First-principles data

r²SCAN+rVV10 gives the band of the antisymmetric C-H stretch of CH3 bonded to C (2 modes per cell) at the reacting site after the step Pt(MeCp)Me3 → Pt(MeCp)Me2* + Me* on O/Ru(0001) at θ = 1/4 ML, hcp hollow sites, (2×2) (1.0 nm² cell) (remark: the product may have lower forms) a d$_{avg}$ of the bonds involved in the stretching mode of 1.093 Å and a Cartesian interatomic force constant along the bond of 29.9 eV/Å².

r2SCAN gives Ta on Si's site at the Si core of the Lomer edge dislocation in SiC (F-43m) (Burgers vector 1/2⟨110⟩, line along ⟨110⟩, glide plane (001), core structure: 5/7 ring, one defect per 12.3 Å of line) (remark: this method missed its lab check in Si; the crystal between the cell's cores is strongly sheared) a binding energy to the dislocation in charge state +1 (positive = attractive) of 1.47 eV.